Au1 Lu1 Mg2 O4 (P-3m1, trigonal) | HSEsol | cell volume per atom: 13.3 Å³ per atom
Ca9 Mo2 O9 (I4/mmm, tetragonal) | r2SCAN meta-GGA | largest local moment: 0.59 μ_B | magnetic polarization J: 0.00 T | ferromagnetic stabilization energy relative to the lowest competing magnetic order: -19.1 meV per magnetic atom
Ba1 Cl2 Ga2 Ge2 Mg3 O10 (P2_1/m, monoclinic) | HSE06 hybrid DFT | min[E_CB2(k) − E_CB1(k)] for k near the CBM (HSE06, up to 5 eV): 0.29 eV
Cs4 N8 P1 Ta1 V2 (I-42d, tetragonal) | HSE06 hybrid DFT | theoretical band-gap energy: 2.11 eV
GeAs2Se4 (R-3m) | the study of doping limits (r2SCAN+rVV10, against HSE06's band edges) | n-type doping limit (E_CBM − E_F): 0.95 eV | p-type Fermi level limit above E_v: 0.36 eV | minimum of the electron and hole doping limits: 0.36 eV
Cu2 In1 O4 (I4_1/a, tetragonal) | r2SCAN+U+rVV10 | shear modulus: 72 GPa | Young modulus: 192 GPa
As6 Ca6 Cu5 Ni1 (P-62m, hexagonal), (30-34) facet | r2SCAN meta-GGA (remark: on (30−34), next to Ni) | E_a(CH4* dissociation, r2SCAN): 0.60 eV | r2SCAN activation energy for CH4 dissociation from the gas phase: 0.40 eV | TS energy for CH4 bond scission calculated with the r2SCAN meta-GGA: 0.40 eV
Be3 Ir1 (P6_3/mmc, hexagonal), (11-20) facet | r2SCAN meta-GGA | surface energy γ: 1.77 J/m2
Hg1 Pd2 Te6 (R-3, rhombohedral) | r2SCAN+rVV10 | E_exf per unit area: 41.9 meV/Å² | E_exf (no vdW term): 24.6 meV/Å²
KNaBa7Al12O24Te (R3m) | r2SCAN meta-GGA | ion-clamped dielectric constant (r²SCAN): 4.19
Ba2 Hf1 Se4 (Cmce, orthorhombic) | r2SCAN+rVV10 | cell volume per atom: 30.8 Å³ per atom
CaTiN2 (P4/nmm) | r2SCAN meta-GGA | theoretical density: 3.58 g/cm3 | cohesive energy of the solid: 5.73 eV atom⁻¹
Ga1 Ru2 Sc4 Zn1 (P4/mmm, tetragonal) | r2SCAN meta-GGA | shear modulus: 46 GPa | Young modulus: 122 GPa
Ag2 Au1 Ga6 Li3 O12 (C2/m, monoclinic) | r2SCAN meta-GGA | cell volume per atom: 10.4 Å³ per atom
N1 O2 Sm1 Ti1 (Pmc2_1, orthorhombic), start: r²SCAN | GW (G₀W₀@r2SCAN) (remark: 4f levels left out) | theoretical band-gap energy: 2.91 eV
Cu1 Mo1 O4 (C2/m, monoclinic), (001) facet | r2SCAN+U+rVV10 | IP: 7.98 eV
Ba4 Ir1 O6 (R-3c, rhombohedral) | r2SCAN+rVV10 | shear modulus: 40 GPa | Young modulus: 106 GPa
Ba2CaH6 (Fm-3m), (110) surface | r2SCAN meta-GGA (remark: perhaps lowered by a distortion) | surface energy γ: 0.15 J/m2
Ca1 Ga1 Mg1 O6 Ta1 (Pc, monoclinic), (010) facet, against: SiC | band alignment (HSE06, as a correction to r2SCAN) (remark: about 1.4 eV more on a face of like energy) | HSE06 conduction band offset relative to cubic SiC: 1.35 eV
Mn6Fe4Ge5Si (Cm) | r2SCAN meta-GGA | theoretical density: 7.09 g/cm3 | E_compound − E_competing phases: 97 meV/atom | cohesive energy of the solid: 3.98 eV atom⁻¹ | D(E_F): 0.48 per eV per atom
As1 Au1 Cs2 Mg1 (Cmcm, orthorhombic) | r2SCAN meta-GGA | total magnetic moment per atom: 0.00 μB per atom
Os1 P4 Si2 (P1, triclinic), (-111) facet | r2SCAN meta-GGA (remark: may be polar) | surface energy γ: 1.35 J/m2
B1 C28 N1 Si30 (P3, trigonal) | the study of doping limits (r2SCAN, against HSE06's band edges) | p-type Fermi level limit above E_v: 1.98 eV | n-type doping limit (E_CBM − E_F): 0.82 eV | minimum of the electron and hole doping limits: 0.82 eV
Na1 Ta1 Te2 (P2_1/m, monoclinic) | r2SCAN+rVV10 | total magnetic moment per atom: 0.00 μB per atom